Calculated properties

CuVO3 (space group Im-3), -1% biaxial strain in the (001) plane; r²SCAN; crystallographic density Dx 5.827 g/cm^3; mean nearest-neighbour (NN) spacing 1.930 Å; smallest first-neighbour distance of vanadium 1.885 Å; longest V bond length in the first coordination shell 1.909 Å; relative change in the (001) interplanar spacing 0.710 %
terbium oxysulfide (space group I4/mmm, tetragonal); GGA-PBEsol; crystallographic density Dx 7.754 g/cm^3; mean nearest-neighbour (NN) spacing 2.400 Å; a 3.730 Å; unit-cell parameter c 11.76 Å; average distance from the S site to its 22 nearest neighbors 3.471 Å; vs experiment: Tb2O2S (hexagonal, P-3m1): density = 7.66 g/cm³
YbIn2O4 (space group C2/m); r²SCAN; crystallographic density Dx 7.659 g/cm^3; mean nearest-neighbour (NN) spacing 2.085 Å; a 6.242 Å; lattice parameter b 3.605 Å; unit-cell parameter c 9.230 Å; β (conventional cell) 103.0 deg
Cd₅PbS₅Te (space group P3m1, trigonal); GGA-PBEsol; crystallographic density Dx 5.280 g/cm^3; mean nearest-neighbour (NN) spacing 2.579 Å; a 4.235 Å; unit-cell parameter c 21.40 Å; average distance from the Pb site to its 4 nearest neighbors 2.817 Å
lithium hexafluorostannate (space group P321, trigonal); r²SCAN; crystallographic density Dx 4.033 g/cm^3; mean nearest-neighbour (NN) spacing 1.961 Å; a 8.711 Å; unit-cell parameter c 4.635 Å; average distance from the Sn site to its 6 nearest neighbors 1.974 Å
Bi2Sb2Te3S3 (space group Pm); HSE06+D3; crystallographic density Dx 6.316 g/cm^3; mean nearest-neighbour (NN) spacing 2.749 Å; a 7.099 Å; lattice parameter b 4.109 Å; unit-cell parameter c 10.39 Å; β (conventional cell) 98.55 deg
Pt₅GeP (space group P4/mmm, tetragonal); r²SCAN; crystallographic density Dx 16.73 g/cm^3; mean nearest-neighbour (NN) spacing 2.519 Å; a 3.898 Å; unit-cell parameter c 7.050 Å; average distance from the Ge site to its 12 nearest neighbors 2.821 Å
CaLaRu4Ge4 (space group P4/mmm); GGA-PBEsol; crystallographic density Dx 8.030 g/cm^3; mean nearest-neighbour (NN) spacing 2.593 Å; a 4.259 Å; unit-cell parameter c 9.961 Å; average distance from the Ru site to its 4 nearest neighbors 2.422 Å
VCu₃ (space group Fm3̄m, cubic); r²SCAN; crystallographic density Dx 8.429 g/cm^3; mean nearest-neighbour (NN) spacing 2.491 Å; a 5.753 Å; average distance from the Cu site to its 12 nearest neighbors 2.619 Å
MgCdCl₂ (space group P6₃/mmc, hexagonal); rVV10; crystallographic density Dx 3.093 g/cm^3; mean nearest-neighbour (NN) spacing 2.771 Å; a 3.599 Å; unit-cell parameter c 19.87 Å; shortest interatomic distance involving Cd 3.567 Å
FePt₃Ni₂ (space group P1̄, triclinic), ordered, space group P1̄; r²SCAN; crystallographic density Dx 15.55 g/cm^3; mean nearest-neighbour (NN) spacing 2.557 Å; a 5.406 Å; lattice parameter b 5.921 Å; unit-cell parameter c 5.970 Å
Re₅Ga (space group Cmmm, orthorhombic); GGA-PBEsol; crystallographic density Dx 19.08 g/cm^3; mean nearest-neighbour (NN) spacing 2.671 Å; a 3.945 Å; lattice parameter b 11.15 Å; unit-cell parameter c 3.961 Å; average distance from the Re site to its first coordination shell 2.825 Å
Rb₂HgRuF₆ (space group Fm3̄m, cubic); r²SCAN; crystallographic density Dx 4.626 g/cm^3; mean nearest-neighbour (NN) spacing 2.305 Å; a 9.444 Å; average distance from the Hg site to its 6 nearest neighbors 2.790 Å
Cd₂Mg₄Se₃Te₃ (space group P3m1, trigonal); GGA-PBEsol; crystallographic density Dx 4.327 g/cm^3; mean nearest-neighbour (NN) spacing 2.663 Å; a 4.402 Å; unit-cell parameter c 21.54 Å; average distance from the Mg site to its 4 nearest neighbors 2.687 Å
strontium nitride hydride (space group Fd3̄m, cubic); HSE; crystallographic density Dx 4.008 g/cm^3; mean nearest-neighbour (NN) spacing 2.646 Å; a 10.80 Å; average distance from the H site to its 6 nearest neighbors 2.827 Å
Pd₃ZrSSe₄ (space group P3m1, trigonal); r2SCAN+rVV10; crystallographic density Dx 7.186 g/cm^3; mean nearest-neighbour (NN) spacing 2.523 Å; a 3.754 Å; unit-cell parameter c 14.36 Å; average distance from the Zr site to its 3 nearest neighbors 2.567 Å
Cr₆GaGe (space group Pm3̄, cubic), (001) plane strained biaxially by +2.4%; r²SCAN; crystallographic density Dx 7.798 g/cm^3; smallest first-neighbour distance of germanium 2.532 Å; longest Ge bond length in the first coordination shell 2.586 Å; relative change in the (001) interplanar spacing -1.495 %
Ce₂IrGe (space group P2₁/m, monoclinic); GGA-PBEsol; crystallographic density Dx 10.03 g/cm^3; mean nearest-neighbour (NN) spacing 2.784 Å; a 5.817 Å; lattice parameter b 4.058 Å; unit-cell parameter c 8.106 Å; β (conventional cell) 109.3 deg
Nb2MoPt (space group P4/mmm); r²SCAN; crystallographic density Dx 11.84 g/cm^3; mean nearest-neighbour (NN) spacing 2.775 Å; a 3.275 Å; unit-cell parameter c 6.237 Å; average distance from the Pt site to its 8 nearest neighbors 2.825 Å
Ta₅Bi (space group Cmmm, orthorhombic); r²SCAN; crystallographic density Dx 16.30 g/cm^3; mean nearest-neighbour (NN) spacing 2.862 Å; a 4.643 Å; lattice parameter b 13.75 Å; unit-cell parameter c 3.556 Å; average distance from the Ta site to its 12 nearest neighbors 3.026 Å
W₂CoAg (space group Pmm2, orthorhombic); GGA-PBEsol; crystallographic density Dx 15.49 g/cm^3; mean nearest-neighbour (NN) spacing 2.680 Å; a 2.689 Å; lattice parameter b 4.393 Å; unit-cell parameter c 4.850 Å; average distance from the W site to its 12 nearest neighbors 2.728 Å
Mg₄SSeTe₂ (space group P4̄m2, tetragonal); GGA-PBEsol; crystallographic density Dx 3.375 g/cm^3; mean nearest-neighbour (NN) spacing 2.599 Å; a 4.340 Å; unit-cell parameter c 12.11 Å; average distance from the Mg site to its 4 nearest neighbors 2.650 Å
HfAu₄Zn (space group F4̄3m, cubic); GGA-PBEsol; crystallographic density Dx 15.77 g/cm^3; mean nearest-neighbour (NN) spacing 2.831 Å; a 7.574 Å; average distance from the Au site to its 6 nearest neighbors 2.678 Å
Hf₂SiGe (space group Pmmm, orthorhombic); r²SCAN; crystallographic density Dx 10.48 g/cm^3; mean nearest-neighbour (NN) spacing 2.705 Å; a 3.754 Å; lattice parameter b 3.894 Å; unit-cell parameter c 4.958 Å; average distance from the Hf site to its 12 nearest neighbors 2.989 Å